Calculations on a Zn atom (bonded to 3 O and 1 H; to 4 O without the defect; 1.88 Å from the defect) at an O vacancy holding two H (charge 0; as two H on metals; the missing O was bonded to 2 In and 2 Zn; nearest metals In at 2.0 Å, Zn at 2.2 Å, In at 2.3 Å, Zn at 2.5 Å and Zn at 3.5 Å) in low-density amorphous InGaZnO<sub>4</sub> (5.53 g/cm³) with LAK on r²SCAN geometries (remark: such values missed their lab check; a learned potential made the glass) yield a QCC C_Q for Zn-67 of 34.3 MHz.